crystal  symmetry  case  functional  remark  result  measured
KNaEuNbO5  P4/nmm  W incorporated on the Nb sublattice, site fraction 1/4  DFT-r2SCAN  -  substitution energy 0.82 eV  -
Y2Pd4CuGa3  P-4m2  neutral Cu antisite on the Ga site (5-fold site), supercell size: 40 atoms, reference: pure elements  DFT-HSE06  doubtful: it includes the strain energy of another functional's geometry  defect formation energy 1.25 eV  -
SrAuAs  I41md  (110) surface, 4.6 Å film  DFT-r2SCAN  -  ionization potential 3.53 eV  -
Pd4CuAgSn8  C2/m  -  DFT-PBEsol  -  mean distance from Ag to its 8 nearest neighbours 2.824 Å; mean distance from Cu to its 8 nearest neighbours 2.751 Å  -
Ag8CuIn5  P3m1  Pt incorporated on the Ag sublattice (site 2 of 8), 12.5% Pt substitution  TASK  -  density of states within about 0.4 eV of the Fermi level 0.306 states/eV per atom  -
Pd4Ni5  I4/mmm  neutral Pd vacancy, simulation box of 27 atoms  PBEsol+DMFT  -  largest lasting moment of a d shell in the paramagnet 0.697 μB; largest instantaneous moment of a d shell 1.060 μB  -
ZnCdSn2O6  R3  -  SevenNet-0 (machine-learned potential)  -  bulk modulus 161 GPa  -
MgCu4Bi  F-43m  Pt incorporated on the Cu sublattice, site fraction 1/16  DFT-HSE06  -  density of states within about 0.4 eV of the Fermi level 0.294 states/eV per atom  -
CaPdAgSi2  I-4m2  -  rMS-RPBEl  doubtful: it includes the strain energy of another functional's geometry  energy of formation -0.49 eV per atom  -
calcium chloride (CaCl2)  P4_2/mnm  (101) surface plane, 6.9 Å slab  DFT-HSE06  -  calculated band gap 6.29 eV  bulk CaCl2 (Pnnm): band gap 10.5 eV (single crystal, XPS and quantum yield)
ordered Cd0.25Zn0.75Te  P-4m2  neutral Zn vacancy (site 1 of 2), supercell size: 32 atoms, reference: pure elements  SOGGA  doubtful: it includes the strain energy of another functional's geometry  defect formation energy 2.37 eV  -
K3F2Br  Immm  -  DFT-r2SCAN  doubtful  hole mass (harmonic mean over directions) 1.576 m_e  -